{"compound": "Si(001)-2×1 with adsorbed Cl on all spectator sites", "system": "gain peak (mostly the Si-H stretch of SiH bonded to three Si) in the infrared difference spectrum (after less before, reacting groups only, field normal to the surface, 20 cm-1 line width) of the step H2Se(g) → SeH* + H* (at the two atoms of one dimer (bare Si and bare Si)), A_cell = 2.4 nm²", "method": "r2SCAN+rVV10", "remark": "the product may have lower forms", "harmonic frequency [cm⁻¹]": 2187}
{"compound": "H-terminated Ge(100)-(2×1) (one H per dimer atom)", "system": "gain peak (mostly the antisymmetric deformation of CH3 bonded to N) in the infrared difference spectrum (after less before, reacting groups only, field normal to the surface, 20 cm-1 line width) of the step Ge-H* + Hf(NEtMe)4 → Ge-Hf(NEtMe)3* + HNEtMe, A_cell = 1.3 nm²", "method": "r2SCAN+rVV10", "remark": "the product may have lower forms", "harmonic frequency [cm⁻¹]": 1500}
{"compound": "beta-trisilicon tetranitride", "system": "N_i defect, charge -1, C1 symmetry, local vibrational mode: the highest of 2 found about its light atoms, in a phonon gap", "method": "DFT (r2SCAN)", "remark": "its lab check passed, but had no case like this; the structure may be metastable in r2SCAN; the defect has a further local mode, which wasn't calculated", "harmonic vibrational frequency [cm⁻¹]": 813, "ν̃_harm (¹⁴N → ¹⁵N at the defect's N) [cm⁻¹]": 805, "harmonic vibrational wavenumber after ¹⁴N → ¹⁵N isotopic substitution of one N atom 1.54 Å from the defect's N [cm⁻¹]": 806}
{"compound": "wurtzite AlN", "space_group": "P63mc", "system": "interstitial N, charge +1, Cs symmetry, local vibrational mode: the only one, mainly a stretch of N-N", "method": "PBEsol at r2SCAN's lattice", "harmonic vibrational frequency [cm⁻¹]": 1483}
{"compound": "clean Si0.5Ge0.5(001)-2×1", "system": "band of the Si-H stretch of SiH3 bonded to Si (one mode per cell) at the reacting site after the step SiH4(g) → SiH3* + H* (at the two atoms of one dimer (bare Si and bare Si)), A_cell = 2.5 nm²", "method": "DFT (PBEsol)", "remark": "the product may have lower forms", "harmonic frequency [cm⁻¹]": 2144}
{"compound": "a-SiO2 (4.1 OH/nm²)", "system": "band of the bend of OH bonded to Si (mixed with the Si-O stretch of OH bonded to Si; motion of the slab's own bonds; the higher in wavenumber of 2 such; one mode per cell) at the reacting site before the step O-H* + O-Hf(NEtMe)3* → (O)2Hf(NEtMe)2* + HNEtMe (earlier: Hf(NEtMe)4 binds at O-H and loses NEtMe as HNEtMe), A_cell = 1.5 nm²", "method": "r2SCAN+rVV10", "remark": "such values missed their lab check in r2SCAN+rVV10; one small patch, and a learned potential made the glass", "harmonic frequency [cm⁻¹]": 1057}
{"compound": "hydroxylated m-ZrO2(-111) (per nm²: 2.3 terminal OH, 2.3 μ-OH, 2.3 H2O)", "system": "band of the torsion of OH2 bonded to Zr (3 modes per cell), A_cell = 1.3 nm²", "method": "rev-vdW-DF2", "remark": "such values missed their lab check in r2SCAN+rVV10", "intensity-weighted mean harmonic frequency [cm⁻¹]": 515}
{"compound": "hydroxylated (0001) surface of α-Al2O3 at a bridging OH coverage of 15.3 nm⁻²", "system": "band of the O-H stretch of OH bonded to two Al (the higher in wavenumber of 2 such; 2 modes per cell) at the reacting site before the step O-H* + O-HfCl3* → (O)2HfCl2* + HCl (earlier: HfCl4 binds at O-H and loses Cl as HCl), A_cell = 1.4 nm²", "method": "rev-vdW-DF2", "remark": "such values missed their lab check in r2SCAN+rVV10", "intensity-weighted mean harmonic frequency [cm⁻¹]": 3725}
{"compound": "4H-carborundum", "system": "Cl_C–Si_C, 4H polytype, charge +1, Cs symmetry, local vibrational mode: the 3rd highest of 3, mainly a stretch of Si-Si, in a phonon gap", "method": "PBEsol at r2SCAN's lattice", "remark": "its lab check passed, but had no case like this; the structure may be metastable in r2SCAN", "harmonic vibrational frequency [cm⁻¹]": 624}
{"compound": "monoclinic hafnium dioxide", "system": "N_O–H_i, charge +2, at a 3-fold site of O, C1 symmetry, local vibrational mode: the 3rd highest of 3, mainly a stretch of O-N", "method": "DFT (r2SCAN)", "remark": "its lab check passed, but had no case like this", "harmonic vibrational frequency [cm⁻¹]": 874, "harmonic vibrational frequency of the deuterated defect (H → D) [cm⁻¹]": 867, "ν̃_harm (¹⁴N → ¹⁵N at the defect's N) [cm⁻¹]": 860, "ω_harm (¹⁶O→¹⁸O, one O at 1.49 Å from defect N) [cm⁻¹]": 857}
{"compound": "gaseous SbOF⁺", "system": "doublet, cation of: fluorooxoantimony", "method": "ωB97X-D3(BJ)", "ω_1 (harmonic, 3 modes in ascending order) [cm⁻¹]": 202, "ω_2 (harmonic, 3 modes in ascending order) [cm⁻¹]": 706, "ω_3 (harmonic, 3 modes in ascending order) [cm⁻¹]": 736}
{"compound": "gaseous NbOF2⁻", "system": "singlet, anion of: difluorooxoniobium", "method": "ωB97X-D3(BJ)", "ω_1 (harmonic, 6 modes in ascending order) [cm⁻¹]": 106, "ω_2 (harmonic, 6 modes in ascending order) [cm⁻¹]": 154, "ω_3 (harmonic, 6 modes in ascending order) [cm⁻¹]": 246, "ω_4 (harmonic, 6 modes in ascending order) [cm⁻¹]": 561, "ω_5 (harmonic, 6 modes in ascending order) [cm⁻¹]": 619, "ω_6 (harmonic, 6 modes in ascending order) [cm⁻¹]": 986}
{"compound": "gaseous ClO2F⁻", "system": "doublet, much stretched, anion of: fluorodioxochlorine", "method": "ωB97X-D3(BJ)", "ω_1 (harmonic, 6 modes in ascending order) [cm⁻¹]": 16, "ω_2 (harmonic, 6 modes in ascending order) [cm⁻¹]": 107, "ω_3 (harmonic, 6 modes in ascending order) [cm⁻¹]": 265, "ω_4 (harmonic, 6 modes in ascending order) [cm⁻¹]": 486, "ω_5 (harmonic, 6 modes in ascending order) [cm⁻¹]": 1004, "ω_6 (harmonic, 6 modes in ascending order) [cm⁻¹]": 1124}
{"compound": "zircon-type hafnium orthosilicate", "system": "V_Si–H_i, charge -3, C1 but nearly Cs symmetry, local vibrational mode: the only one, mainly a stretch of O-H", "method": "DFT (r2SCAN)", "harmonic vibrational frequency [cm⁻¹]": 3431, "harmonic vibrational frequency of the deuterated defect (H → D) [cm⁻¹]": 2500, "ω_harm (¹⁶O→¹⁸O, one O at 0.98 Å from defect H) [cm⁻¹]": 3420}
{"compound": "gaseous AsF2Cl", "system": "name: chlorodifluoroarsine", "method": "ωB97X-D3(BJ)", "ω_1 (harmonic, 6 modes in ascending order) [cm⁻¹]": 204, "ω_2 (harmonic, 6 modes in ascending order) [cm⁻¹]": 238, "ω_3 (harmonic, 6 modes in ascending order) [cm⁻¹]": 301, "ω_4 (harmonic, 6 modes in ascending order) [cm⁻¹]": 438, "ω_5 (harmonic, 6 modes in ascending order) [cm⁻¹]": 699, "ω_6 (harmonic, 6 modes in ascending order) [cm⁻¹]": 726}
{"compound": "gaseous TiCl(OH)⁺", "system": "doublet, cation of: chloro(hydroxo)titanium", "method": "ωB97X-D3(BJ)", "ω_1 (harmonic, 6 modes in ascending order) [cm⁻¹]": 98, "ω_2 (harmonic, 6 modes in ascending order) [cm⁻¹]": 432, "ω_3 (harmonic, 6 modes in ascending order) [cm⁻¹]": 479, "ω_4 (harmonic, 6 modes in ascending order) [cm⁻¹]": 514, "ω_5 (harmonic, 6 modes in ascending order) [cm⁻¹]": 897, "ω_6 (harmonic, 6 modes in ascending order) [cm⁻¹]": 3846}
{"compound": "gaseous InF2Br", "system": "name: bromodifluoroindium", "method": "ωB97X-D3(BJ)", "ω_1 (harmonic, 6 modes in ascending order) [cm⁻¹]": 89, "ω_2 (harmonic, 6 modes in ascending order) [cm⁻¹]": 125, "ω_3 (harmonic, 6 modes in ascending order) [cm⁻¹]": 136, "ω_4 (harmonic, 6 modes in ascending order) [cm⁻¹]": 287, "ω_5 (harmonic, 6 modes in ascending order) [cm⁻¹]": 620, "ω_6 (harmonic, 6 modes in ascending order) [cm⁻¹]": 627}